Calculated properties

Crystal	Symmetry	Theory	Computed E_gap [eV]
Hf1 S8 Sn3	No. 166	HSE06	1.63